Simulation summary

compound & space group & case & method & remark & result \\
\hline
Ag1 Co4 Ni3 & P3m1 & - & PBEsol & - & density of states within about 0.2 eV of the Fermi level 1.048 states/eV per atom; spin polarisation near the Fermi level -67.12 %; shear modulus (Hill average) 85.61 GPa; Young's modulus (Hill average) 226.1 GPa; elastic constant C11 356.0 GPa; elastic constant C12 168.9 GPa \\
Co3 Cu1 Ni3 & Cm & - & r2SCAN & - & density of states within about 0.2 eV of the Fermi level 0.886 states/eV per atom; spin polarisation near the Fermi level -68.34 %; largest spin moment on one atom 1.976 μB \\
Co4 Mo1 Pt1 & F$\bar{4}$3m & +1% (001) biaxial strain & r2SCAN & doubtful & density of states within about 0.2 eV of the Fermi level 1.086 states/eV per atom; spin polarisation near the Fermi level -49.07 %; largest spin moment on one atom 1.893 μB; orbital moment of the most magnetic element 0.067 μB; energy relative to the unstrained cell 1.666 meV/atom; mean in-plane stress, positive in tension 3.157 GPa \\
ZnAs2 & P-3m1 & - & r²SCAN+D4 & - & density of states within about 0.2 eV of the Fermi level 0.340 states/eV per atom; mean Fermi velocity 9.271 10⁵ m/s \\